Calculated properties

[r2SCAN meta-GGA] Al (space group Fm-3m, #225), (111) cleavage through a layer of interstitial H, hydrogen sheet concentration 3.63/nm², equivalent to 1 in every 4 primitive planar cells, neutral supercell, split at an interlayer distance of 2.30 Å: ideal work of separation (rigid, fully separated) = 1.572 J/m2
[ωB97M-V//ωB97X-D3(BJ)] gaseous Ga(vinyl)2⁻, anion of: divinylgallium: ground-state multiplicity = 1
[optB88-vdW//rev-vdW-DF2] an adlayer of SiH on W(110), 1.14 nm² cell: average formation energy per adsorbed species at 14.1 per square nanometre, relative to SiH4 and H2 in the gas phase = -0.89 eV
[harmonic transition-state theory on RPBE//rev-vdW-DF2] C2H5* → CH3* + CH2* on Al/Rh-terminated RhAl(110): log10 of the forward rate coefficient in s⁻¹ at 200 °C = -3.1, log10 of the forward rate coefficient in s⁻¹ at 300 °C = -0.4, log10 of the forward rate coefficient in s⁻¹ at 400 °C = 1.4, log10 of the site-normalized backward rate constant in s⁻¹ at unit coverages, 300 °C = 6.1
[r2SCAN-D4//PBE0-D3(BJ)] gas-phase reaction TaCl4(OMe) → TaCl3(OMe) + Cl: bond dissociation enthalpy, ΔH_298 = 390.1 kJ mol⁻¹
[PBEsol ΔSCF on r2SCAN+rVV10 geometries] β-Si3N4(0001) with 6.0 NH2 and 6.0 NH per nm², Hf atom (in C7H13HfN2; bonded to 2 N and 5 C, and to N of the surface) of the adsorbed product of the step N-Hf(C5H5)(NMe2)2* + NH3 → N-Hf(C5H5)(NH2)(NMe2)* + HNMe2 (earlier: HfCp(NMe2)3 binds at N-H and loses NMe2 as HNMe2), coverage 0.67 per nm² (remark: its lab check passed, but had no case like this; its calibration, in a metal, may not carry over; the product may have lower forms; less sure for a transition metal in a compound): Hf 4f7/2 XPS binding energy referred to the vacuum level of the surface before adsorption and calibrated to a single measured peak = 19.25 eV
[PBEsol ΔSCF on r2SCAN+rVV10 geometries] low-cristobalite SiO2 (101) facet terminated by single silanols at 4.9/nm², C atom (in C6H19HfInN3O2; bonded to 3 H and N; 4.9 Å above the adsorbate-free surface's top heavy atom; one of 5 alike) of the adsorbed product of the step In-O-H* + Hf(NMe2)4 → In-O-Hf(NMe2)3* + HNMe2 (earlier: InMe3 binds at O-H and loses Me as CH4, then H2O replaces the grafted group's Me with OH, releasing CH4 (twice)), surface concentration Γ = 0.61 nm⁻² (remark: its lab check passed, but had no case like this; the product may have lower forms): C 1s XPS binding energy referred to the vacuum level of the surface before adsorption and calibrated to a single measured peak = 291.77 eV
[r2SCAN+rVV10//rev-vdW-DF2] O-transfer step from adsorbed CHCHO to the Ru(10-11) surface, CHCHO* → C2H2* + O* (remark: not checked against measurements): reaction energy with each species adsorbed separately = -1.09 eV
[r2SCAN meta-GGA] amorphous InGaZnO4, O atom (bonded to 2 Ga and 1 Zn; 3.28 Å from the defect) at an O vacancy (charge 0; the missing O was bonded to 1 In and 2 Ga; nearest metals Ga at 1.6 Å, Ga at 1.8 Å, In at 2.3 Å, Zn at 2.9 Å and Zn at 3.0 Å) (remark: such values missed their lab check; a learned potential made the glass): oxygen-17 quadrupolar coupling C_Q = 4.67 MHz, quadrupolar asymmetry = 0.08
[LAK on r2SCAN geometries] a-InGaZnO (In:Ga:Zn = 2:3:1), In atom (bonded to 5 O at 2.04 to 2.30 Å), defect-free, melt-quenched sample 2 (remark: such values missed their lab check, which had only other elements; a learned potential made the glass): ¹¹⁵In quadrupole coupling C_Q (eQV_zz/h) = -248 MHz
[DFT (PBEsol)] Mo (space group Im-3m, #229), step along the [0-11] direction, of the type produced by an offcut toward (100), on the (211)-oriented surface, vicinal (12 5 5), 15.3 Å terraces, step height 1 ML, no reconstruction, avg. over Mo sites with CN = 8 for r_cut = 3.25 Å: outward displacement from the bulk position normal to the vicinal surface = -0.17 Å, average bond length change relative to bulk = -2.9 %, centre of the occupied d band (ε_d − E_F) = -2.21 eV
[CCSD(T)//ωB97X-D3(BJ)] gas-phase dissociative electron attachment e⁻ + ZnH(SiMe3) → ZnH⁻ + SiMe3 (remark: not checked against measurements): thermochemical reaction threshold ΔE(0 K) = 2.16 eV
[transition-state theory on r2SCAN+rVV10] pristine C54-TiSi2(001), reaction HfCl4 → HfCl3* + Cl* at a full inhibitor layer of acetylacetone (enol) (bound by Hacac → C5H7O2* + H*; 2.6 per nm²), less one molecule per cell,, A = 1.57 nm², P = 10 Pa (remark: not checked against measurements; from a constrained structure, not a true saddle; the product can fall back, so it assumes a further step that takes 1 s; the slab has a lower form; with estimated vibrations): base-10 logarithm of the per-site net rate in s⁻¹ at 150 °C, assuming no competing reactions = -3.1, base-10 logarithm of the per-site net rate in s⁻¹ at 250 °C, assuming no competing reactions = -2.5, base-10 logarithm of the per-site net rate in s⁻¹ at 350 °C, assuming no competing reactions = -2.1
[ωB97M-V//ωB97X-D3(BJ)] removal of one neutral oxygen atom from a free, rearranged InOI⁺ ion to leave InI⁺ (remark: not checked against measurements): ΔE of dissociation at 0 K = 3.25 eV
[HSE06-D3//r2SCAN+rVV10] ZrCp(NMe2)3 adsorbed on Ge(100)-(2×1), with one Cl on each dimer atom, coverage 0.78 per nm², reacted: split into ZrC9H17N2Cl (with Cl from the surface, unbound) and C2H6N (on Ge), 1 Zr-N bond opened (remark: not checked against measurements; other products may be lower): adsorption energy with surface reaction, referenced to the gas-phase molecule (exothermic negative) = -1.55 eV
[DFT (PBEsol)] LaPd5 (space group P6/mmm, #191), r2SCAN lattice parameters and atomic positions: v_F (Fermi-surface average) = 3.66 ×10⁵ m/s
[rev-vdW-DF2] K single atom on defective free-standing 1H-TaS2 monolayer with one missing Ta atom, as-landed position, N_sheet = 47 with PBC: E_vac − E_F on the atom's side = 6.11 eV
[r2SCAN meta-GGA] GaN, gallium-site silver (remark: the spin is unsure): number of unpaired electrons in the +1 charge state = 3, number of unpaired electrons in the 0 charge state = 2, number of unpaired electrons in the -1 charge state = 1, number of unpaired electrons in the -2 charge state = 0.0, on-site magnetic moment of Ag in the +1 charge state, integrated over the PAW sphere = 0.56 μB, on-site magnetic moment of Ag in the 0 charge state, integrated over the PAW sphere = 0.42 μB
[DFT (PBEsol)] F-segregated W(001)/TiN(001) coincidence interface, areal solute density 1/0.80 nm⁻², commensurate 8:9 surface cells, θ = 45°, ε(TiN) = -0.2%, -0.2% (remark: the same calculation in r2SCAN missed its lab check; an idealized interface, with no sites tried inside the TiN): Δ(2γ_int) per solute atom in the Rice-Wang model, solute on the TiN fracture surface (negative = embrittling) = -1.49 eV
[ωB97X-D3(BJ)] gaseous TiCl2Br⁻, triplet, anion of: bromodichlorotitanium: E_ZPE = 0.074 eV
[r2SCAN+rVV10] clean (111) facet of Cu, RuO4 adsorbed on a full inhibitor layer of benzenethiol (bound by PhSH → C6H5S* + ½ H2; 5.4 per nm²), less one molecule per cell,, lateral cell area: 1.48 nm² (remark: not checked against measurements; it binds more strongly between the inhibitors; the adsorbed precursor is ionized, so this holds only at about one per cell): adsorption energy for molecular (undissociated) adsorption, negative if favourable = -0.90 eV
[r2SCAN+rVV10] hydrogenated amorphous silicon, with 10% H (modelled as H12Si108), one Ar atom, at one cell's bottleneck, in a ring of 16 Si atoms, centred 1.36 Å from the nearest atom of the undisturbed glass, closest contact Ar to H 2.23 Å (remark: not checked against measurements; a learned potential made the glass): gas permeation barrier, taken as the maximum insertion energy along the easiest path through the glass with respect to the free gas = 1.99 eV, overall diffusion barrier along the optimal minimum-energy path (MEP) through the glass, referenced to the lowest-energy site = 1.83 eV, ZPE correction to the permeation barrier = 0.02 eV
[B2GP-PLYP-D3(BJ)//ωB97X-D3(BJ)] gas-phase dissociative ionization e⁻ + GeMe3(NEt2) → GeMe2(NEt2)⁺ + CH3 + 2 e⁻ (remark: not checked against measurements): thermochemical reaction threshold ΔE(0 K) = 8.73 eV
[HSE06 hybrid DFT] monoclinic ZrO2, zirconium-site tin, most stable configuration of each charge state (remark: not checked against measurements): (0/2-) transition level above the valence band = 4.44 eV, pressure coefficient of the (0/-2) charge transition level with respect to the valence band edge = 43 meV/GPa, pressure derivative of the (0/-2) level depth below the conduction-band minimum = -47 meV/GPa